| crystal | symmetry | system | method | mean atomic volume [Å³/atom] |
|---|---|---|---|---|
| Hf2WS2Se4 | P3m1, No. 156 | under uniaxial strain of +2.4% in the [1-100] direction | rev-vdW-DF2 | 23.3 |